DFT results

Si3C (P-4m2) by WC → density of states within about 0.4 eV of the Fermi energy 0.126 states/eV per atom
GaAl2Nb (I-4m2) by DFT (r2SCAN) → density of states within about 0.4 eV of the Fermi energy 0.141 states/eV per atom
Ti3C2Ge MAX phase by DFT (LDA) → density of states within about 0.4 eV of the Fermi energy 0.318 states/eV per atom
HfZrAl (Ima2), neutral Zr vacancy, 24-atom cell by DFT (LDA) → density of states within about 0.4 eV of the Fermi energy 0.949 states/eV per atom
Ge3Sn (P3m1) by DFT-PBE (remark: doubtful) → density of states within about 0.4 eV of the Fermi energy 0.152 states/eV per atom
Pd2Si (Pnma), Cd substituting for Pd (4-fold site), 1 in 16 by DFT (r2SCAN) → density of states within about 0.4 eV of the Fermi energy 0.227 states/eV per atom
Ta5Zr2C7 (C2/m), neutral Zr antisite on the Ta site (site 3 of 3), 28-atom simulation cell by PW91 → density of states within about 0.4 eV of the Fermi energy 0.287 states/eV per atom
Co6LiP4 (P-6m2) by SCAN → density of states within about 0.4 eV of the Fermi energy 0.498 states/eV per atom
V2Ti3Si3 (P63/mcm), Cr at the vanadium position, 1 out of 8 by DFT-PBE → density of states within about 0.4 eV of the Fermi energy 0.689 states/eV per atom
TiZrHfN3 (I4mm), O at the N position (next to 4 Hf, 1 Ti and 1 Zr), 16.7% O-doped by WC → density of states within about 0.4 eV of the Fermi energy 0.370 states/eV per atom
Co6TaTi (P4/mmm), neutral H interstitial, 32-atom simulation cell by DFT (LDA) → density of states within about 0.4 eV of the Fermi energy 1.096 states/eV per atom
pyrite-type PtSb2 (Pa-3), (111) surface plane, 11.2 Å thick film by DFT (LDA) (remark: doubtful: the cells may differ in a second way, such as a distortion that only some of them made, so their differences needn't come from the stated change) → density of states within about 0.4 eV of the Fermi energy 0.405 states/eV per atom
ReNbSi (P31m), Sb at the Si position (6-fold site), 1 out of 9 by DFT-PBEsol → density of states within about 0.4 eV of the Fermi energy 0.505 states/eV per atom
GeBiTe2 (R-3m), neutral Bi vacancy, 28-atom cell by DFT-PBE (remark: doubtful) → density of states within about 0.4 eV of the Fermi energy 0.372 states/eV per atom
NbSTe (P-6m2) by PBE+D3(BJ) (remark: doubtful) → density of states within about 0.4 eV of the Fermi energy 0.841 states/eV per atom
alpha-Ta2C (P-3m1) by DFT-PBEsol → density of states within about 0.4 eV of the Fermi energy 0.278 states/eV per atom
Co8Mo2NbTa (P3m1), Cr at the Mo position (next to 12 Co, 3 Mo and 1 Ta), 1 out of 6 by DFT (r2SCAN) → density of states within about 0.4 eV of the Fermi energy 1.154 states/eV per atom, DOS spin polarization near E_F -21.19 %, total magnetization of the cell 38.02 Bohr magnetons, maximum local spin moment 2.662 Bohr magnetons
AlGa2As2N (Pm) by revPBE+D3(BJ) → density of states within about 0.4 eV of the Fermi energy 0.100 states/eV per atom
Mo2WNbS8 (P-6m2) by PBE+D3(BJ) → density of states within about 0.4 eV of the Fermi energy 0.187 states/eV per atom, polycrystalline shear modulus in the Voigt-Reuss-Hill approximation 40.97 GPa, Hill-averaged Young's modulus 100.6 GPa, elastic stiffness c11 221.7 GPa, elastic stiffness c12 58.45 GPa, elastic stiffness c13 9.92 GPa
WNbSe4 (P-6m2), Bi at the W position, 1 out of 4 by DFT-PBEsol → density of states within about 0.4 eV of the Fermi energy 0.534 states/eV per atom
Co2FeBe (Fm-3m) by DFT-PBEsol (remark: doubtful) → density of states within about 0.4 eV of the Fermi energy 0.574 states/eV per atom, DOS spin polarization near E_F -7.38 %, free-carrier plasma energy averaged over all directions 4.009 eV, ρ_0λ averaged over transport directions 10.86 10⁻¹⁶ Ω m², energy relative to the composition-weighted average of BeCo and FeCo in their Pm-3m forms 14.24 meV/atom
WSiC2 (P3m1), neutral C-on-W antisite (site 2 of 2), 32-atom cell by DFT-PBE → density of states within about 0.4 eV of the Fermi energy 0.299 states/eV per atom
NbSeTe (P3m1), Sb substituting for Se (site 2 of 4), 8.33% Sb by rev-vdW-DF2 → density of states within about 0.4 eV of the Fermi energy 0.797 states/eV per atom
MoW2NbSe8 (Pmm2) by PBE+D3(BJ) → density of states within about 0.4 eV of the Fermi energy 0.282 states/eV per atom
HfTi7Si8 (Pm), neutral Si vacancy (site 3 of 8), 32-atom cell by DFT (r2SCAN) → density of states within about 0.4 eV of the Fermi energy 0.488 states/eV per atom
ZrHfN2 (P4/mmm), Pb at the Zr position, +1% equibiaxial strain parallel to (001), Pb doping level 25% by DFT-PBEsol → density of states within about 0.4 eV of the Fermi energy 0.294 states/eV per atom
WC-type NbN (P-6m2) by DFT (r2SCAN) → density of states within about 0.4 eV of the Fermi energy 0.100 states/eV per atom
Hf3Co2Si3 (Cmcm) by DFT (LDA) → density of states within about 0.4 eV of the Fermi energy 0.729 states/eV per atom
Sn4S3Se2Te3 (Pm) by PBE+D3 → density of states within about 0.4 eV of the Fermi energy 0.284 states/eV per atom
BiAlNi6 (Pmm2) by DFT-PBEsol → density of states within about 0.4 eV of the Fermi energy 0.839 states/eV per atom
hexagonal close-packed Re, Mo substitutional, 1 out of 36 by WC → density of states within about 0.4 eV of the Fermi energy 0.849 states/eV per atom
CuTa (R-3m) by DFT-PBEsol → density of states within about 0.4 eV of the Fermi energy 0.745 states/eV per atom